Calculated properties

formula, space group, case, functional, remark, result
AlGaPdRu, "Pmmm, orthorhombic", "substitutional mercury on the gallium site, 1 out of 8", HSE06 hybrid DFT, -, energy of substitution 1.9 eV
Rb2MgFeH6, P-3m1, "(11-20) surface, 6.0 Å film", DFT (PBEsol), -, electron affinity 1.5 eV
Li2GeF6 (lithium hexafluorogermanate), "P4_2/mnm, tetragonal", "(100) surface, t_film = 9.2 Å", r2SCAN meta-GGA, -, ionization potential 8.3 eV
Sc4ZnN3, P63/mmc, "Y substituting for Sc (6-fold site), 12.5% Y", DFT (PBEsol), -, density of electronic states g(E) within roughly 0.4 eV on either side of the Fermi level 0.423 states/eV per atom
ScFe4Ga, F-43m, "W substituting for Sc, 1 in 4", OFR2, doubtful: it includes the strain energy of another functional's geometry, energy of substitution 1.0 eV
GaInSSe2, "R3m, rhombohedral", "ultrathin sheet, 2-layer slab", r2SCAN+rVV10, -, calculated E_gap 0.0 eV
Br2ClIn2K, "I4/mmm, tetragonal", "(110) surface, t_film = 12.9 Å", PET-MAD-S 1.6 (machine-learned potential), -, specific surface energy 0.0 J m-2
BaGaPt, "P2_13, cubic", "(001) surface, t_film = 6.8 Å", DFT (PBEsol), -, WF 2.8 eV
pyrite-type tin dioxide, "Pa-3, cubic", "substitutional molybdenum on the tin site, dopant: Mo, 6.25%", r2SCAN meta-GGA, -, lattice parameter a 5.098 Å; avg. dopant–NN distance (6 neighbors) 2.045 Å; atomic volume change ΔΩ/Ω0 -0.182 %
B4Ni, "R-3m, rhombohedral", -, r2SCAN meta-GGA, -, heat of formation 0.0 eV atom⁻¹
Mo3ReS6Te2, "Pmm2, orthorhombic", -, HSEsol, -, density of electronic states g(E) within roughly 0.4 eV on either side of the Fermi level 0.184 states/eV per atom
MoReSe6Ta, "Cm, monoclinic", "ultrathin sheet, 1L nanosheet", BEEF-vdW, -, cleavage energy 0.2 J m-2
Al4CuMo, "P4/mmm, tetragonal", -, PET-OMAD-S (machine-learned potential), without LO-TO splitting, maximum zone-center phonon frequency (no LO-TO splitting) 339 cm^-1
Ca5Pb3, P63/mcm, "(10-11) surface, 5.2 Å film", DFT (PBEsol), -, specific surface energy 0.6 J m-2
tetragonal silicon disulfide, -, -, CAM-B3LYP, -, calculated largest eigenvalue gap in the neighborhood of the Fermi level 7.190 eV; calculated HOMO-LUMO energy gap ΔEHL 7.190 eV
In4AlBP4As2, P1, -, DFT (PBEsol), -, heat of formation -0.2 eV atom⁻¹